Computed values

LaMnC$_{2}$ (lanthanum manganese carbide) in Amm2, no. 38
functional: DFT (r2SCAN)
compression modulus: 125 GPa

Mg3CoRh2Sn3 in P-62m
functional: DFT (r2SCAN)
compression modulus: 103 GPa

SmMgIn in P-62m
functional: DFT (r2SCAN)
compression modulus: 56 GPa

PtSeS in P21/m
functional: r2SCAN+rVV10
compression modulus: 46 GPa

YGeSi in Cmcm, no. 63
functional: DFT (r2SCAN)
compression modulus: 83 GPa

intermetallic Nb$_{2}$RuPdSn$_{2}$ in I$\bar{4}$2d, no. 122
functional: DFT (r2SCAN)
compression modulus: 161 GPa

Pr4Mg7Ge6 in C2/m
functional: DFT (r2SCAN)
compression modulus: 63 GPa

MgNiF$_{6}$ (magnesium nickel fluoride) in R$\bar{3}$, no. 148
functional: r2SCAN+U
compression modulus: 46 GPa

Cu2ZrTeS2 in C2/m
functional: DFT (r2SCAN)
compression modulus: 43 GPa

Nb2CoB2 in Immm
functional: DFT (r2SCAN)
compression modulus: 260 GPa

SrCa12 in I4/mmm
functional: DFT (r2SCAN)
compression modulus: 16 GPa

SrCoSeO$_{6}$ in C2, no. 5
functional: r2SCAN+U
compression modulus: 120 GPa

CaPd3P in P4/nmm
functional: DFT (r2SCAN)
compression modulus: 117 GPa

intermetallic Y$_{5}$Pd$_{4}$Pt in P4/mmm, no. 123
functional: DFT (r2SCAN)
compression modulus: 102 GPa

Ba$_{9}$La$_{2}$S$_{12}$ (barium lanthanum sulfide) in C2/m, no. 12
functional: r2SCAN+rVV10
compression modulus: 46 GPa

intermetallic La$_{7}$Rh$_{3}$ in P6$_{3}$mc, no. 186
functional: DFT (r2SCAN)
compression modulus: 46 GPa